DFT results

1. lead(II) iodide, two-dimensional crystal, +1% biaxial strain in its plane: r²SCAN conduction band minimum below the vacuum level 3.85 eV
2. tetragonal Y<sub>2</sub>NiGa (P4/mmm), on the lattice of Sc2NiGa: r²SCAN DOS within ~0.2 eV of E<sub>F</sub> 0.499 states/eV per atom, average Fermi velocity 4.547 10⁵ m/s
3. C4H8N2S4 (C2/m): DD-r2SCANH calculated smallest direct gap 2.599 eV
4. W3Co2Al3 (P-62m), +1.2% biaxial strain in the (11-20) plane: EAM (force field) (remark: doubtful: the cells may differ in a second way, such as a distortion that only some of them made, so their differences needn't come from the stated change) mean atomic volume 16.0 A^3/atom
5. tetragonal Cs<sub>2</sub>HfBr<sub>5</sub>I (I4mm), -2% biaxial strain in the (110) plane: DFT-LDA calculated smallest direct gap 2.593 eV
6. tetragonal ScTiPd<sub>6</sub> (P4/mmm), +2% biaxial strain in the (001) plane: r²SCAN strain-induced change in total energy 6.416 meV atom⁻¹, average of the two in-plane principal stresses (tension taken as positive) 3.773 GPa
7. trigonal V<sub>2</sub>PdCuS<sub>4</sub> (P312): r²SCAN formation enthalpy -0.81 eV atom⁻¹
8. tetragonal Mn<sub>5</sub>MoSi<sub>2</sub> (P-4m2): GGA-PBEsol density 7.799 g/cc, mean NN distance 2.250 Å, lattice parameter a 4.456 Å, c-axis length 4.577 Å, mean bond length between the Mn site and its 14 nearest neighbours 2.611 Å
9. rhombohedral Sr<sub>2</sub>IrCu (R3m): r²SCAN DOS within ~0.2 eV of E<sub>F</sub> 0.563 states/eV per atom, average Fermi velocity 2.579 10⁵ m/s
10. tetragonal Y<sub>2</sub>Ag<sub>5</sub>Si<sub>2</sub> (P4/mmm): HSE bulk modulus B<sub>0</sub> 83 GPa
11. Ca3MgZn2N2Sb2 (Pm): r²SCAN lowest photon energy hν with α ≥ 10 μm⁻¹ 2.128 eV, reflectance R at λ = 589 nm 34.99 %, refractive index n (λ = 589 nm) 3.843, optical extinction coefficient at a wavelength of 589 nm 0.438, refractive index n (λ = 193 nm) 1.448, optical extinction coefficient at a wavelength of 193 nm 1.976
12. tetragonal Nb<sub>2</sub>MoSi<sub>2</sub> (P4/mbm): TPSS (remark: doubtful: it includes the strain energy of another functional's geometry) formation enthalpy -0.61 eV atom⁻¹
13. tetragonal NbIr (P4/mmm), -2% uniaxial strain along [001]: GGA-PBEsol (remark: doubtful: two programs disagree under PBEsol) refractive index n (λ = 589 nm) 4.437, optical extinction coefficient at a wavelength of 589 nm 3.200
14. triclinic C<sub>32</sub>H<sub>34</sub>N<sub>2</sub>O<sub>2</sub>Te<sub>2</sub> (P-1): rVV10 bulk modulus B<sub>0</sub> 12 GPa
15. rhombohedral Y<sub>2</sub>BiTe (R-3m): GGA-PBEsol DOS within ~0.4 eV of E<sub>F</sub> 0.416 states/eV per atom
16. cubic krypton (Im-3m): DD-r2SCANH lowest photon energy hν with α ≥ 10 μm⁻¹ 12.34 eV, reflectance R at λ = 589 nm 2.240 %, refractive index n (λ = 589 nm) 1.352, optical extinction coefficient at a wavelength of 589 nm 0.000, refractive index n (λ = 193 nm) 1.394, optical extinction coefficient at a wavelength of 193 nm 0.000 [experiment: Kr (solid, Fm-3m): refractive index = 1.346 (at 546.1 nm, solid at the triple point)]
17. RhNi3Pd2 (P4/mmm): r²SCAN mean atomic volume 12.8 A^3/atom
18. orthorhombic Pb<sub>3</sub>C (Cmme): r2SCAN+SOC (remark: doubtful: it includes the strain energy of another functional's geometry) formation enthalpy 0.89 eV atom⁻¹
19. orthorhombic YSc<sub>3</sub>InN<sub>5</sub> (Imm2): r²SCAN lowest photon energy hν with α ≥ 10 μm⁻¹ 2.202 eV, reflectance R at λ = 589 nm 31.75 %, refractive index n (λ = 589 nm) 3.549, optical extinction coefficient at a wavelength of 589 nm 0.326, refractive index n (λ = 193 nm) 2.598, optical extinction coefficient at a wavelength of 193 nm 1.662
20. rhombohedral LaRu<sub>2</sub>FeO<sub>6</sub> (R3), +1.2% biaxial strain in the (0001) plane: r²SCAN lattice parameter a 5.478 Å, c-axis length 13.51 Å, density 6.994 g/cc, mean NN distance 2.059 Å, shortest Fe–X distance (X in the first shell) 2.066 Å, longest center-to-vertex distance in the Fe coordination polyhedron 2.154 Å
21. CoNi3Cu4 (P-4m2): GGA-PBEsol (remark: without LO-TO splitting) top zone-centre optical mode 286 cm-1
22. tetragonal tin monoxide (I4/m), +2.4% biaxial strain in the (100) plane, other dimensions held: r2SCAN+rVV10 electron band mass 1.00 m_0
23. hexagonal Nb<sub>6</sub>ZnBi<sub>2</sub> (P-62m): PBEsol+DMFT largest paramagnetic-state d-shell local moment at long times 0.108 Bohr magnetons, max. d-shell μ<sub>inst</sub> 1.772 Bohr magnetons, quasiparticle mass enhancement factor m*/m<sub>b</sub> 1.125
24. tetragonal CdRuNi<sub>2</sub>C (P4/mmm): MACE-MPA-0 (machine-learned potential) lowest q = 0 optical phonon frequency ν<sub>opt</sub> (minus sign if imaginary) 77.49 cm-1
25. rhombohedral NaCdF<sub>3</sub> (R3c), +2% uniaxial strain along [11-20]: r²SCAN lowest photon energy hν with α ≥ 10 μm⁻¹ 5.588 eV, reflectance R at λ = 589 nm 3.437 %, refractive index n (λ = 589 nm) 1.455, optical extinction coefficient at a wavelength of 589 nm 0.000, refractive index n (λ = 193 nm) 1.613, optical extinction coefficient at a wavelength of 193 nm 0.264
26. tetragonal Sr<sub>3</sub>Ru<sub>2</sub>S<sub>7</sub> (I4/mmm): MACE-MPA-0 (machine-learned potential) formation enthalpy -1.01 eV atom⁻¹
27. tetragonal CuGaSeS (P-4): HSE calculated bandgap energy 1.78 eV [experiment: CuGaSeS (I-42d): optical gap = 1.92 eV (absorption)]
28. rhombohedral HgInPSe (R3m): PET-OMat-S (machine-learned potential) lowest q = 0 optical phonon frequency ν<sub>opt</sub> (minus sign if imaginary) 32.03 cm-1
29. Na2HgSnSSe3 (Cm): PET-OMAD-S (machine-learned potential) bulk modulus B<sub>0</sub> 26 GPa
30. tetragonal HfZrNb<sub>2</sub>Ga<sub>2</sub> (I4mm): r²SCAN mean atomic volume 18.6 A^3/atom
31. rhombohedral Ti<sub>3</sub>VCrN<sub>5</sub> (R3m), +1% biaxial strain in the (0001) plane: PET-OMat-S (machine-learned potential) strain-induced change in total energy 2.711 meV atom⁻¹, average of the two in-plane principal stresses (tension taken as positive) 4.625 GPa
32. monoclinic ordered Zr<sub>0.5</sub>Ti<sub>0.5</sub>Se<sub>2</sub> (P2/m): PET-OMat-S (machine-learned potential) (remark: doubtful: it includes the strain energy of another functional's geometry) formation enthalpy -1.21 eV atom⁻¹